Relaxed structures from a DFT study of Ru(EtCp)2 adsorbed on chlorinated rutile TiO2(110), with 2.6 terminal Cl and 2.6 bridging Cl per nm²

They can include metastable forms and reference structures, such as a clean host or a free molecule. Learned potentials proposed many of the starting structures, and made any amorphous part.

A slab (C14Cl6H30O75RuTi36), relaxed in r2SCAN+rVV10 with the first 54 atoms held:
162
Lattice="10.9719 0 0 3.3121 10.4601 0 0 0 35" pbc="T T F"
H 0.694 0.504 5
H 3.074 2.247 5
H 5.455 3.991 5
H 7.835 5.734 5
H 10.216 7.477 5
H 12.597 9.221 5
H 6.2 1.511 5.433
O 2.484 1.582 5.391
O 4.865 3.325 5.391
H 8.581 3.255 5.433
H 10.962 4.998 5.433
O 7.245 5.068 5.391
H 2.371 6.741 5.433
O 9.626 6.812 5.391
H 4.751 8.485 5.433
O 12.007 8.555 5.391
H 7.132 10.228 5.433
O 3.415 10.299 5.391
O 6.676 0.872 6.001
O 9.057 2.615 6.001
O 11.438 4.358 6.001
O 2.846 6.102 6.001
O 5.227 7.845 6.001
O 7.608 9.588 6.001
Ti 0 0 7.27
Ti 5.486 0 7.27
O 9.032 0.152 7.27
O 4.321 1.591 7.27
Ti 2.381 1.743 7.27
Ti 7.867 1.743 7.27
O 11.413 1.895 7.27
O 6.701 3.335 7.27
Ti 4.761 3.487 7.27
Ti 10.247 3.487 7.27
O 2.821 3.639 7.27
O 9.082 5.078 7.27
Ti 1.656 5.23 7.27
Ti 7.142 5.23 7.27
O 5.202 5.382 7.27
O 11.463 6.821 7.27
Ti 4.037 6.973 7.27
Ti 9.523 6.973 7.27
O 7.583 7.125 7.27
O 2.871 8.565 7.27
Ti 6.417 8.717 7.27
Ti 11.903 8.717 7.27
O 9.963 8.869 7.27
O 5.252 10.308 7.27
O 6.676 0.872 8.538
O 9.057 2.615 8.538
O 11.438 4.358 8.538
O 2.846 6.102 8.538
O 5.227 7.845 8.538
O 7.608 9.588 8.538
O 0.028 0 9.275
O 2.415 1.744 9.305
O 4.76 3.454 9.298
O 7.164 5.219 9.278
O 9.551 6.973 9.294
O 11.908 8.703 9.287
Ti 5.908 4.31 10.444
Ti 13.106 9.572 10.377
O 8.628 0.71 10.532
Ti 1.289 0.923 10.489
O 10.999 2.453 10.537
Ti 9.071 2.622 10.543
O 7.138 2.752 10.544
O 2.417 4.203 10.544
O 9.505 4.49 10.543
O 4.8 5.946 10.526
Ti 2.858 6.097 10.549
Ti 8.361 6.12 10.474
O 11.894 6.247 10.535
O 7.182 7.688 10.531
O 3.299 7.993 10.531
O 9.566 9.438 10.547
Ti 7.609 9.591 10.519
O 5.687 9.732 10.54
Ti 6.697 0.85 10.559
O 4.764 1.01 10.572
Ti 11.464 4.347 10.583
Ti 5.235 7.832 10.644
Ti 10.678 7.788 10.622
Ti 3.6 2.621 10.729
O 4.801 3.501 11.837
O 7.165 5.213 11.769
O 9.533 6.963 11.824
O 11.932 8.716 11.829
O 14.277 10.448 11.784
O 2.381 1.722 11.85
O 11.466 4.364 12.5
O 2.851 6.106 12.495
O 5.23 7.841 12.539
O 7.61 9.57 12.503
O 6.719 0.872 12.577
O 9.068 2.587 12.567
Ti 7.163 5.222 13.536
Ti 11.917 8.709 13.65
Ti 3.328 10.454 13.552
Ti 7.894 1.748 13.682
O 11.406 1.863 13.836
O 6.747 3.342 13.839
Ti 10.405 3.581 13.849
O 9.082 5.075 13.815
O 5.264 5.393 13.79
Ti 3.945 6.893 13.805
O 7.571 7.085 13.803
Ti 6.471 8.738 13.809
O 5.219 10.274 13.819
O 9.059 0.144 13.888
O 4.345 1.601 13.865
O 2.858 3.598 13.86
O 11.47 6.857 13.902
O 2.882 8.581 13.854
O 9.995 8.863 13.851
Ti 8.691 10.39 13.866
Ti 2.386 1.729 14.013
Ti 4.793 3.509 14.019
Ti 1.702 5.228 13.953
Ti 9.524 6.961 14.016
O 11.478 4.37 15.032
O 2.893 6.073 15.012
O 7.59 9.56 14.993
Cl 6.662 0.808 15.648
Cl 9.086 2.7 15.654
Cl 5.253 7.814 15.663
H 11.273 8.938 15.923
Cl 2.287 1.611 16.233
Cl 4.905 3.695 16.24
Cl 9.34 6.927 16.244
C 12.188 8.769 16.485
H 9.729 0.381 16.667
H 12.042 6.595 17.029
C 13.066 9.803 16.964
C 12.523 7.551 17.162
C 2.974 9.223 17.933
C 2.632 7.837 18.042
H 4.971 9.901 17.99
H 7.248 1.771 18.143
H 11.151 1.49 18.219
H 9.071 9.82 18.18
Ru 11.846 9.043 18.594
C 4.095 9.905 18.65
H 3.121 7.125 18.69
C 9.785 9.644 18.973
C 0.475 0.877 19.072
C 7.365 1.628 19.22
H 9.538 7.457 19.385
C 7.348 0.167 19.539
H 1.353 1.344 19.52
H 8.341 2.043 19.487
H 4.365 9.306 19.523
C 10.033 8.389 19.609
H 5.272 2.003 19.657
H 6.286 3.447 19.709
H 10.633 0.894 19.797
C 6.252 2.383 19.951
C 11.447 9.963 20.535
C 11.067 8.585 20.575
H 6.347 2.273 21.033
H 11.483 7.829 21.222
H 12.198 10.43 21.154

A slab (C14Cl6H30O75RuTi36, net moment 0.6 μB), relaxed in r2SCAN+rVV10 with the first 54 atoms held:
162
Lattice="10.9719 0 0 3.3121 10.4601 0 0 0 35" pbc="T T F"
H 0.694 0.504 5
H 3.074 2.247 5
H 5.455 3.991 5
H 7.835 5.734 5
H 10.216 7.477 5
H 12.597 9.221 5
H 6.2 1.511 5.433
O 2.484 1.582 5.391
O 4.865 3.325 5.391
H 8.581 3.255 5.433
H 10.962 4.998 5.433
O 7.245 5.068 5.391
H 2.371 6.741 5.433
O 9.626 6.812 5.391
H 4.751 8.485 5.433
O 12.007 8.555 5.391
H 7.132 10.228 5.433
O 3.415 10.299 5.391
O 6.676 0.872 6.001
O 9.057 2.615 6.001
O 11.438 4.358 6.001
O 2.846 6.102 6.001
O 5.227 7.845 6.001
O 7.608 9.588 6.001
Ti 0 0 7.27
Ti 5.486 0 7.27
O 9.032 0.152 7.27
O 4.321 1.591 7.27
Ti 2.381 1.743 7.27
Ti 7.867 1.743 7.27
O 11.413 1.895 7.27
O 6.701 3.335 7.27
Ti 4.761 3.487 7.27
Ti 10.247 3.487 7.27
O 2.821 3.639 7.27
O 9.082 5.078 7.27
Ti 1.656 5.23 7.27
Ti 7.142 5.23 7.27
O 5.202 5.382 7.27
O 11.463 6.821 7.27
Ti 4.037 6.973 7.27
Ti 9.523 6.973 7.27
O 7.583 7.125 7.27
O 2.871 8.565 7.27
Ti 6.417 8.717 7.27
Ti 11.903 8.717 7.27
O 9.963 8.869 7.27
O 5.252 10.308 7.27
O 6.676 0.872 8.538
O 9.057 2.615 8.538
O 11.438 4.358 8.538
O 2.846 6.102 8.538
O 5.227 7.845 8.538
O 7.608 9.588 8.538
O 0.034 0.004 9.277
O 2.417 1.744 9.313
O 4.759 3.453 9.306
O 7.163 5.218 9.286
O 9.544 6.968 9.296
O 11.907 8.701 9.285
Ti 5.905 4.308 10.447
Ti 13.113 9.577 10.362
O 8.629 0.709 10.529
Ti 1.294 0.927 10.498
O 10.999 2.453 10.54
Ti 9.07 2.62 10.533
O 7.137 2.751 10.548
O 2.418 4.203 10.546
O 9.503 4.49 10.547
O 4.8 5.947 10.529
Ti 2.858 6.097 10.542
Ti 8.353 6.112 10.484
O 11.893 6.248 10.534
O 7.181 7.687 10.536
O 3.298 7.994 10.531
O 9.566 9.436 10.545
Ti 7.61 9.59 10.515
O 5.689 9.732 10.545
Ti 6.697 0.849 10.551
O 4.764 1.008 10.578
Ti 11.464 4.345 10.576
Ti 5.235 7.833 10.64
Ti 10.669 7.779 10.596
Ti 3.6 2.62 10.735
O 4.8 3.499 11.847
O 7.16 5.215 11.778
O 9.537 6.964 11.825
O 11.927 8.724 11.808
O 14.276 10.441 11.787
O 2.382 1.722 11.86
O 11.467 4.364 12.499
O 2.855 6.104 12.496
O 5.229 7.844 12.545
O 7.614 9.567 12.511
O 6.719 0.869 12.582
O 9.069 2.581 12.568
Ti 7.161 5.222 13.546
Ti 11.901 8.729 13.598
Ti 3.334 10.444 13.554
Ti 7.889 1.753 13.681
O 11.405 1.858 13.838
O 6.744 3.341 13.848
Ti 10.407 3.577 13.84
O 9.083 5.071 13.806
O 5.261 5.392 13.801
Ti 3.939 6.9 13.803
O 7.577 7.082 13.82
Ti 6.48 8.728 13.814
O 5.222 10.275 13.829
O 9.058 0.135 13.894
O 4.343 1.598 13.886
O 2.856 3.596 13.87
O 11.48 6.866 13.89
O 2.866 8.58 13.863
O 10 8.859 13.858
Ti 8.687 10.394 13.875
Ti 2.379 1.725 14.032
Ti 4.785 3.513 14.023
Ti 1.698 5.232 13.954
Ti 9.543 6.951 14.002
O 11.476 4.37 15.028
O 2.881 6.086 15.015
O 7.593 9.557 15.003
Cl 6.691 0.784 15.656
Cl 9.089 2.703 15.652
Cl 5.249 7.816 15.667
Cl 4.894 3.693 16.249
Cl 9.406 6.887 16.237
Cl 2.253 1.616 16.256
H 11.629 8.396 16.276
H 9.689 0.294 16.38
C 12.509 8.617 16.871
C 13.222 9.857 16.939
H 2.314 5.668 17.353
H 9.089 9.536 17.523
H 11.648 6.154 17.713
C 13.084 7.707 17.818
C 3.257 9.725 17.943
C 12.685 6.284 18.033
H 0.654 0.026 18.23
H 6.813 9.91 18.41
H 7.292 1.424 18.529
C 3.163 8.41 18.488
C 8.916 9.438 18.596
H 4.514 0.853 18.741
H 8.735 8.376 18.779
Ru 12.256 9.504 18.843
C 7.68 10.256 18.975
C 7.519 0.644 19.241
H 3.794 8.007 19.264
C 10.133 9.858 19.357
H 1.565 4.75 19.545
C 1.899 5.784 19.46
H 2.947 5.815 19.761
H 7.459 10.172 20.042
C 8.559 0.679 20.223
H 12.3 6.393 20.165
H 9.257 1.486 20.38
C 10.761 9.132 20.418
H 10.471 8.142 20.742
C 11.833 9.91 20.95
H 12.486 9.629 21.761

A slab (C14Cl6H30O75RuTi36, net moment 2 μB), relaxed in r2SCAN+rVV10 with the first 54 atoms held:
162
Lattice="10.9719 0 0 3.3121 10.4601 0 0 0 35" pbc="T T F"
H 0.694 0.504 5
H 3.074 2.247 5
H 5.455 3.991 5
H 7.835 5.734 5
H 10.216 7.477 5
H 12.597 9.221 5
H 6.2 1.511 5.433
O 2.484 1.582 5.391
O 4.865 3.325 5.391
H 8.581 3.255 5.433
H 10.962 4.998 5.433
O 7.245 5.068 5.391
H 2.371 6.741 5.433
O 9.626 6.812 5.391
H 4.751 8.485 5.433
O 12.007 8.555 5.391
H 7.132 10.228 5.433
O 3.415 10.299 5.391
O 6.676 0.872 6.001
O 9.057 2.615 6.001
O 11.438 4.358 6.001
O 2.846 6.102 6.001
O 5.227 7.845 6.001
O 7.608 9.588 6.001
Ti 0 0 7.27
Ti 5.486 0 7.27
O 9.032 0.152 7.27
O 4.321 1.591 7.27
Ti 2.381 1.743 7.27
Ti 7.867 1.743 7.27
O 11.413 1.895 7.27
O 6.701 3.335 7.27
Ti 4.761 3.487 7.27
Ti 10.247 3.487 7.27
O 2.821 3.639 7.27
O 9.082 5.078 7.27
Ti 1.656 5.23 7.27
Ti 7.142 5.23 7.27
O 5.202 5.382 7.27
O 11.463 6.821 7.27
Ti 4.037 6.973 7.27
Ti 9.523 6.973 7.27
O 7.583 7.125 7.27
O 2.871 8.565 7.27
Ti 6.417 8.717 7.27
Ti 11.903 8.717 7.27
O 9.963 8.869 7.27
O 5.252 10.308 7.27
O 6.676 0.872 8.538
O 9.057 2.615 8.538
O 11.438 4.358 8.538
O 2.846 6.102 8.538
O 5.227 7.845 8.538
O 7.608 9.588 8.538
O 2.42 1.75 9.307
O 4.777 3.471 9.319
O 7.159 5.222 9.316
O 9.535 6.97 9.318
O 11.894 8.699 9.303
O 3.33 10.458 9.284
Ti 1.243 0.89 10.405
Ti 13.083 9.56 10.398
Ti 6.692 0.859 10.53
Ti 9.069 2.613 10.51
Ti 5.942 4.34 10.51
Ti 2.846 6.099 10.509
Ti 8.356 6.103 10.501
O 11.887 6.257 10.549
O 3.289 8.004 10.542
Ti 7.616 9.59 10.491
O 5.674 9.747 10.545
O 8.635 0.703 10.554
O 4.75 1.02 10.578
O 11.014 2.443 10.554
Ti 3.658 2.665 10.604
O 7.136 2.763 10.577
O 2.421 4.192 10.551
Ti 11.457 4.346 10.555
O 9.498 4.497 10.569
O 4.807 5.947 10.561
O 7.175 7.682 10.567
Ti 5.238 7.838 10.582
Ti 10.661 7.786 10.584
O 9.565 9.431 10.573
O 2.384 1.715 11.843
O 7.162 5.207 11.831
O 11.934 8.728 11.827
O 3.323 10.458 11.823
O 4.778 3.484 11.876
O 9.541 6.963 11.88
O 11.452 4.363 12.539
O 2.845 6.102 12.517
O 7.59 9.585 12.541
O 6.719 0.885 12.633
O 9.076 2.581 12.63
O 5.205 7.876 12.593
Ti 0.013 0.003 13.58
Ti 2.4 1.738 13.621
Ti 7.154 5.222 13.6
Ti 11.893 8.742 13.597
Ti 7.888 1.754 13.718
O 5.242 5.376 13.841
Ti 3.937 6.901 13.75
O 7.57 7.085 13.841
Ti 6.476 8.738 13.802
O 4.307 1.589 13.917
O 11.451 1.874 13.928
O 6.721 3.346 13.931
O 2.822 3.585 13.893
Ti 10.406 3.589 13.86
O 9.069 5.076 13.872
O 11.482 6.893 13.934
Ti 9.535 6.958 13.932
O 2.864 8.596 13.921
O 9.998 8.877 13.866
Ti 8.688 10.38 13.905
O 9.069 0.133 13.965
Ti 4.772 3.503 14.002
Ti 1.69 5.242 13.984
O 5.222 10.322 13.965
O 2.865 6.119 15.034
O 7.59 9.553 15.029
O 11.471 4.395 15.074
Cl 6.657 0.786 15.718
Cl 9.112 2.662 15.713
Cl 5.293 7.749 15.706
H 3.041 8.795 16.17
Cl 4.713 3.61 16.292
Cl 9.412 6.974 16.264
H 0.896 1.58 16.453
H 11.338 8.525 16.643
H 11.916 6.334 16.953
C 13.456 9.266 16.965
H 3.597 6.123 17.227
C 12.054 9.097 17.221
C 1.239 1.541 17.488
H 2.278 1.876 17.522
H 5.086 9.905 17.509
C 12.455 6.348 17.89
H 11.601 2.255 18.046
C 2.897 6.213 18.044
C 14.008 10.08 17.981
C 1.123 0.124 18.064
H 5.724 5.893 18.22
C 11.716 9.836 18.397
H 10.734 9.912 18.835
H 5.633 7.505 18.942
Ru 13.185 8.19 18.856
C 12.903 10.418 18.868
H 1.443 0.113 19.108
C 5.698 6.438 19.165
C 11.854 6.429 19.189
C 3.196 6.226 19.419
H 10.8 6.545 19.386
H 6.642 6.255 19.679
H 9.688 0.533 19.774
C 4.529 6.005 20.039
C 12.897 6.391 20.128
H 4.593 4.928 20.245
Cl 3.365 8.892 20.855
H 4.557 6.511 21.005
H 12.798 6.49 21.197
